Q: What does LAK on r2SCAN geometries give for an O atom (bonded to 1 In and 2 Ga; 3.74 Å from the defect) at interstitial H (charge -1; as a hydroxyl; nearest metals Ga at 2.3 Å, In at 2.6 Å, Zn at 3.0 Å, Ga at 3.1 Å and In at 3.1 Å) in low-density amorphous InGaZnO<sub>4</sub> (4.75 g/cm³) (remark: such values missed their lab check; a learned potential made the glass; metals trap two of the electrons, and in HSE06 such forms are almost never as stable as charge +1)?
A: The electric quadrupole coupling constant C_Q of the O-17 nucleus is 4.99 MHz.